Calculated properties

PBEsol predicts that the band of the scissor of NH2 bonded to Al (one mode per cell) at the reacting site after the step N-H* + Hf(NEtMe)4 → N-Hf(NEtMe)3* + HNEtMe on AlN(10-10), with one NH2 on each top Al and one H on each top N (0.9 nm² cell) (remark: the product may have lower forms) has a harmonic frequency of 1491 cm-1.
r²SCAN+rVV10 gives the band of the bend of SiH bonded to two Ge and Si (2 modes per cell) at the reacting site after the step GeH4(g) → GeH3* + H* (at the two atoms of one dimer (bare Si and bare Si)) on clean Si0.5Ge0.5(001)-2×1 (2.5 nm² cell) (remark: the product may have lower forms) an intensity-weighted average harmonic wavenumber of 612 cm-1 and a harmonic frequency with H replaced by D of 459 cm-1.
rev-vdW-DF2 predicts that the band of the antisymmetric N-H stretch of hydrogen-bonded NH2 bonded to Si (one mode per cell) on amorphous Si₃N₄ with 4.3 NH₂/nm² and 4.3 NH/nm² (1.2 nm² cell) (remark: such values missed their lab check in r2SCAN+rVV10; one small patch, and a learned potential made the glass) has a harmonic frequency of 3529 cm-1.
RPBE at r²SCAN's lattice gives a substitutional N impurity at the O site (NO) in InGaZnO₄ in P2/m (Ga and Zn ordered in rows, charge -1, Cs symmetry, local vibrational mode: the highest of 2) (remark: its lab check passed, but had no case like this) a harmonic vibrational frequency of 751 cm-1.
RPBE at r²SCAN's lattice gives the O–O complex (Oᵢ–Oᵢ) in monoclinic HfO₂ (charge +1, at a 3-fold site of O, C1 symmetry, local vibrational mode: the 2nd highest of 2) (remark: its lab check passed, but had no case like this) a harmonic vibrational frequency of 875 cm-1.
r²SCAN+rVV10 gives the band of the bend of OH bonded to two Al (the 3rd highest in wavenumber of 3 such; one mode per cell) at the reacting site before the step O-H* + Hf(MeCp)2Me(OMe) → O-Hf(MeCp)2(OMe)* + CH4 on (0001)-oriented α-Al₂O₃ with a hydroxylated surface (15.3 bridging OH sites/nm²) (1.4 nm² cell) (remark: such values missed their lab check in r2SCAN+rVV10; less sure, as it couples to atoms that were held) a harmonic frequency of 755 cm-1 and a harmonic frequency with H replaced by D of 601 cm-1.
ωB97X-D3(BJ) predicts that gaseous SrCl2 (name: strontium dichloride) has a harmonic vibrational frequency of mode 1 of 3 (ascending order) of 24 cm-1, a harmonic vibrational frequency of mode 2 of 3 (ascending order) of 282 cm-1 and a harmonic vibrational frequency of mode 3 of 3 (ascending order) of 331 cm-1.
PBEsol predicts that the band of the antisymmetric Sn-H stretch of SnH3 bonded to Si (2 modes per cell) at the reacting site after the step SnH4(g) → SnH3* + H* (at an adatom and the nearest rest atom (bare Si and bare Si)) on clean Si(111)-2×2 with adatoms (1.5 nm² cell) (remark: the product may have lower forms) has an intensity-weighted average harmonic wavenumber of 1864 cm-1.
rev-vdW-DF2 gives the band of the O-H stretch of OH bonded to Hf and Si (one mode per cell) at the reacting site before the step Hf-O-H* + SiH3(NiPr2) → Hf-O-SiH3* + HNiPr2 (earlier: HfCl4 binds at O-H and loses Cl as HCl, then H2O replaces the grafted group's Cl with OH, releasing HCl (three times)) on α-cristobalite SiO₂(101) with a single-silanol density of 4.9 nm⁻² (1.6 nm² cell) (remark: such values missed their lab check in r2SCAN+rVV10) a harmonic frequency of 3574 cm-1.
r2SCAN gives the N interstitial (Nᵢ) in bixbyite In₂O₃ (charge +2, C1 symmetry, local vibrational mode: the highest of 3) (remark: its lab check passed, but had no case like this) a harmonic vibrational frequency of 1141 cm-1 and a harmonic frequency ω with nitrogen-15 substituted for the defect's nitrogen-14 atom of 1117 cm-1.
HSE06 predicts that the C–H complex (C_Ge–Hᵢ) in diamond-cubic Ge in Fd3̄m (at the measured lattice, charge -1, C3v symmetry, local vibrational mode: the 2nd highest of 4, a bend or wag of H across its bond to C, 2-fold degenerate) has a harmonic frequency calculated in the 64-atom host supercell with one k-point of 1088 cm-1.
ωB97X-D3(BJ) predicts that gaseous Fe(CO)⁺ (quartet, cation of: carbonyliron) has a harmonic vibrational frequency of mode 1 of 4 (ascending order) of 303 cm-1, a harmonic vibrational frequency of mode 2 of 4 (ascending order) of 304 cm-1, a harmonic vibrational frequency of mode 3 of 4 (ascending order) of 355 cm-1 and a harmonic vibrational frequency of mode 4 of 4 (ascending order) of 2285 cm-1.
PBEsol gives the band of the rock of CH3 bonded to Si (mixed with the antisymmetric Si-C stretch of CH3 bonded to Si; the 3rd highest in wavenumber of 3 such; 2 modes per cell) at the reacting site after the step O-H* + SiMe3(NMe2) → O-SiMe3* + HNMe2 on hydroxylated MgO(111), with 13.1 bridging OH per nm² (0.9 nm² cell) (remark: such values missed their lab check in r2SCAN+rVV10; the product may have lower forms) an intensity-weighted average harmonic wavenumber of 626 cm-1.
ωB97X-D3(BJ) predicts that gaseous ZrF(OH)⁺ (doublet, cation of: fluoro(hydroxo)zirconium) has a harmonic vibrational frequency of mode 1 of 6 (ascending order) of 134 cm-1, a harmonic vibrational frequency of mode 2 of 6 (ascending order) of 434 cm-1, a harmonic vibrational frequency of mode 3 of 6 (ascending order) of 482 cm-1, a harmonic vibrational frequency of mode 4 of 6 (ascending order) of 725 cm-1, a harmonic vibrational frequency of mode 5 of 6 (ascending order) of 813 cm-1 and a harmonic vibrational frequency of mode 6 of 6 (ascending order) of 3878 cm-1.
HSE06 at r²SCAN's lattice predicts that P on C's site next to interstitial O in 4H-SiC in P63mc (4H polytype, charge -1, Cs symmetry, local vibrational mode: the only one found about its light atoms, mainly a stretch of Si-O) (remark: the structure may be metastable in r2SCAN) has a harmonic vibrational frequency of 1025 cm-1.
PBEsol predicts that the band of the S-C stretch of CH2 bonded to C and S (mixed with the skeletal bend at CH2 bonded to C and S; one mode per cell) at the reacting site after the step EtSH → SEt* + H* (EtSH dissociates at a bond to H) on clean Co(0001) (0.8 nm² cell) (remark: such values missed their lab check in r2SCAN+rVV10; the product may have lower forms) has a harmonic frequency of 624 cm-1.
ωB97X-D3(BJ) predicts that gaseous SbO2⁻ (singlet, anion of: antimony dioxide) has a harmonic vibrational frequency of mode 1 of 3 (ascending order) of 278 cm-1, a harmonic vibrational frequency of mode 2 of 3 (ascending order) of 818 cm-1 and a harmonic vibrational frequency of mode 3 of 3 (ascending order) of 829 cm-1.
ωB97X-D3(BJ) predicts that gaseous PtF2 (name: platinum difluoride) has a harmonic vibrational frequency of mode 1 of 4 (ascending order) of 159 cm-1, a harmonic vibrational frequency of mode 2 of 4 (ascending order) of 161 cm-1, a harmonic vibrational frequency of mode 3 of 4 (ascending order) of 668 cm-1 and a harmonic vibrational frequency of mode 4 of 4 (ascending order) of 727 cm-1.
ωB97X-D3(BJ) predicts that gaseous WSF⁺ (triplet, cation of: fluorosulfidotungsten) has a harmonic vibrational frequency of mode 1 of 3 (ascending order) of 196 cm-1, a harmonic vibrational frequency of mode 2 of 3 (ascending order) of 640 cm-1 and a harmonic vibrational frequency of mode 3 of 3 (ascending order) of 753 cm-1.
ωB97X-D3(BJ) predicts that gaseous HfFCl⁺ (doublet, cation of: chlorofluorohafnium) has a harmonic vibrational frequency of mode 1 of 3 (ascending order) of 143 cm-1, a harmonic vibrational frequency of mode 2 of 3 (ascending order) of 459 cm-1 and a harmonic vibrational frequency of mode 3 of 3 (ascending order) of 738 cm-1.
ωB97X-D3(BJ) predicts that gaseous La(SH)⁻ (doublet, anion of: (sulfanyl)lanthanum) has a harmonic vibrational frequency of mode 1 of 3 (ascending order) of 270 cm-1, a harmonic vibrational frequency of mode 2 of 3 (ascending order) of 379 cm-1 and a harmonic vibrational frequency of mode 3 of 3 (ascending order) of 2660 cm-1.
HSE06 at r²SCAN's lattice gives the vacancy–H complex (V_O–Hᵢ) in zircon-type HfSiO₄ (charge -3, C1 symmetry, local vibrational mode: the 2nd highest of 2) a harmonic vibrational frequency of 1298 cm-1.
HSE06 at r²SCAN's lattice gives C on O's site next to interstitial H in HfZrO4 in Pc (polar orthorhombic phase, Hf and Zr in alternate (001) planes, charge -3, at a 4-fold site of O, C1 symmetry, local vibrational mode: the 3rd highest of 4) (remark: the structure may be metastable in r2SCAN) a harmonic vibrational frequency of 1082 cm-1.
ωB97X-D3(BJ) predicts that gaseous SiF2Cl⁺ (singlet, cation of: chlorodifluorosilyl radical) has a harmonic vibrational frequency of mode 1 of 6 (ascending order) of 235 cm-1, a harmonic vibrational frequency of mode 2 of 6 (ascending order) of 301 cm-1, a harmonic vibrational frequency of mode 3 of 6 (ascending order) of 314 cm-1, a harmonic vibrational frequency of mode 4 of 6 (ascending order) of 639 cm-1, a harmonic vibrational frequency of mode 5 of 6 (ascending order) of 1039 cm-1 and a harmonic vibrational frequency of mode 6 of 6 (ascending order) of 1156 cm-1.